Computed values

1. tetragonal Pb2In (I4/mmm): LDA (VWN) average DOS within approximately ±0.2 eV of the Fermi level 0.504 states/eV per atom
2. MgLi3 (Pm-3m), on the lattice of MgGa3: GGA-PBEsol average DOS within approximately ±0.2 eV of the Fermi level 0.445 states/eV per atom
3. orthorhombic Ni2YB2 (Fddd), +2% uniaxial strain along [001]: HSE average DOS within approximately ±0.2 eV of the Fermi level 0.377 states/eV per atom, ΔE vs. the undeformed cell 2.022 meV per atom, σ (uniaxial, tension positive) 2.530 GPa
4. cubic Co4NbLu (F-43m): TM average DOS within approximately ±0.2 eV of the Fermi level 1.286 states/eV per atom
5. monoclinic PdTe5 (C2/m): PBEsol+SOC average DOS within approximately ±0.2 eV of the Fermi level 0.207 states/eV per atom
6. hexagonal Cu5Ta (P-62m): r²SCAN average DOS within approximately ±0.2 eV of the Fermi level 0.399 states/eV per atom, ΔE (vs. P4/mmm phase) 31.34 meV per atom
7. trigonal PtSnNbS6 (P3m1): optPBE-vdW average DOS within approximately ±0.2 eV of the Fermi level 0.272 states/eV per atom
8. Ti2Fe2RhPtAl2 (P-4m2): HSE (remark: doubtful) average DOS within approximately ±0.2 eV of the Fermi level 0.170 states/eV per atom, spin polarisation of the electronic states near the Fermi level 99.67 %, maximum site-projected spin moment 1.703 μB
9. orthorhombic V2NbSb (Ama2): r2SCAN+D3(BJ) average DOS within approximately ±0.2 eV of the Fermi level 0.528 states/eV per atom
10. orthorhombic Cu2SrO3 (Cmmm), +1.2% shear strain between [001] and [010]: r²SCAN average DOS within approximately ±0.2 eV of the Fermi level 0.309 states/eV per atom, ΔE vs. the undeformed cell 0.123 meV per atom, τ_shear 0.228 GPa
11. monoclinic Sc4PTeSeS (P2/m): BEEF-vdW average DOS within approximately ±0.2 eV of the Fermi level 0.486 states/eV per atom
12. FeCo2PdN (P4/mmm): r²SCAN average DOS within approximately ±0.2 eV of the Fermi level 0.578 states/eV per atom, spin polarisation of the electronic states near the Fermi level -75.69 %, maximum site-projected spin moment 3.025 μB
13. tetragonal InNi2Pd (P4/mmm), +1% biaxial strain in the (001) plane: r²SCAN average DOS within approximately ±0.2 eV of the Fermi level 0.743 states/eV per atom, average electron speed at the Fermi level 2.980 10⁵ m/s, spin polarisation of the electronic states near the Fermi level -66.05 %, maximum site-projected spin moment 0.422 μB, ΔE vs. the undeformed cell 1.379 meV per atom, mean biaxial stress (tension positive) 1.579 GPa
14. tetragonal Fe2SmC2 (I4/mmm): HSE average DOS within approximately ±0.2 eV of the Fermi level 0.315 states/eV per atom, spin polarisation of the electronic states near the Fermi level 35.94 %, maximum site-projected spin moment 5.263 μB
15. orthorhombic CuPtWNb (Pmm2), at 8 GPa: r2SCAN+D3(BJ)-ATM average DOS within approximately ±0.2 eV of the Fermi level 0.624 states/eV per atom, average electron speed at the Fermi level 4.229 10⁵ m/s
16. Li7Ni3 (C2/m), on the lattice of Pd7Ni3: N12 average DOS within approximately ±0.2 eV of the Fermi level 0.488 states/eV per atom
17. cubic SnInAg (F-43m): GGA-PBEsol average DOS within approximately ±0.2 eV of the Fermi level 0.370 states/eV per atom, average electron speed at the Fermi level 9.553 10⁵ m/s, elastic tensor component C11 53.09 GPa, elastic tensor component C12 57.56 GPa, elastic tensor component C44 -6.14 GPa
18. tetragonal NiSc2In (P4/mmm): BEEF-vdW average DOS within approximately ±0.2 eV of the Fermi level 0.635 states/eV per atom, average electron speed at the Fermi level 4.204 10⁵ m/s
19. W (Fd-3m): GGA-PBEsol average DOS within approximately ±0.2 eV of the Fermi level 1.389 states/eV per atom
20. Zr3PdNiCuAl3 (P-6), +1.5% biaxial strain in the (11-20) plane: r2SCAN+rVV10 average DOS within approximately ±0.2 eV of the Fermi level 0.548 states/eV per atom, ΔE vs. the undeformed cell 5.115 meV per atom, mean biaxial stress (tension positive) 3.106 GPa
21. tetragonal GaZn3Pd4Ba2 (P-4m2): r²SCAN average DOS within approximately ±0.2 eV of the Fermi level 0.459 states/eV per atom
22. tetragonal AlRu5Ti4 (P4/mmm): LDA average DOS within approximately ±0.2 eV of the Fermi level 0.278 states/eV per atom
23. BaIrRh2In4 (R-3m): v2-sregTM average DOS within approximately ±0.2 eV of the Fermi level 0.530 states/eV per atom
24. tetragonal GaNi5P (P4/mmm), +0.8% biaxial strain in the (100) plane: HSE average DOS within approximately ±0.2 eV of the Fermi level 0.100 states/eV per atom, ΔE vs. the undeformed cell 1.374 meV per atom, mean biaxial stress (tension positive) 2.316 GPa